DFT results

compound & space group & case & method & remark & result \\
\hline
Ga$_{3}$Y & P6$_{3}$/mmc & - & r2SCAN meta-GGA & - & calculated VBM–CBM gap 0.00 eV \\
CsYGeS4 & P21 & - & the study of doping limits (r2SCAN, against HSE06's band edges) & - & n-type Fermi-level pinning position below the conduction band edge 0.684 eV \\
Mg$_{2}$SeS & I$\bar{4}$2d & - & r2SCAN meta-GGA & - & hydrogenic donor binding energy 89.4 meV; effective donor Bohr radius a$_{D}$ 12.5 Å; effective static dielectric constant seen by a point charge 6.5 \\
ferroelectric lithium metatantalate & R3c & (11$\bar{2}$0) surface & r2SCAN meta-GGA & perhaps lowered by a distortion & γ$_{surf}$ 1.43 J m⁻² \\
CaTi(BO3)2 & R-3 & - & a fit to the RPA's screening (on r2SCAN's bands) & - & range-separation parameter 1.43 Å⁻¹ \\
CeNi3Zn2 & P6/mmm & - & r2SCAN+rVV10 & - & enthalpy of formation -0.31 eV atom⁻¹ \\
V2Se3S & P-6m2 & - & r2SCAN+rVV10 & the magnetic order is undecided & maximum on-site magnetic moment 1.02 Bohr magnetons; magnetic polarization J 0.00 T; spin polarization ratio at the Fermi energy (absolute value) 18 %; E(lowest non-FM order) − E(FM) -1 meV per magnetic atom \\
D019 Co3Pt & P63/mmc & (0001) surface & r2SCAN meta-GGA & - & γ$_{surf}$ 2.10 J m⁻² \\
Al$_{6}$Mg$_{4}$O$_{13}$ & I$\bar{4}$3m & - & HSE06 hybrid DFT & - & calculated direct gap E$_{g}$^dir 5.60 eV \\
Hg2CdSeS2 & Cmc21 & - & HSE06 hybrid DFT & - & calculated VBM–CBM gap 0.80 eV \\
RhBi$_{24}$As$_{7}$S$_{48}$ & P1 & - & r2SCAN+rVV10 & - & net magnetization 0.00 μ_B/atom \\
Pd$_{5}$La & P6/mmm & (21$\bar{3}$1) surface & r2SCAN meta-GGA & - & γ$_{surf}$ 1.47 J m⁻² \\